Simulation summary

We ran r²SCAN+U on dinickel trioxide (Ni2O3) (space group R-3c, #167) and found that its E_form is -0.94 eV/atom. As measured, Ni2O3 (phase not stated) has a formation enthalpy of -487 kJ/mol (298 K).
We ran r²SCAN+U on CoNi2Cu2O5 (space group C2/m, #12) and found that its density is 6.62 g/cm3 and its decomposition energy ΔE_d (compound minus competing phases) is 56 meV/atom.
We ran r²SCAN on GaVRu2 (space group P4/mmm, #123) and found that its total magnetic moment per atom is 0.00 μ_B/atom.
We ran r²SCAN on TaNdBa2O6 (space group C2/m, #12) and found that its density is 7.28 g/cm3 and its decomposition energy ΔE_d (compound minus competing phases) is -47 meV/atom.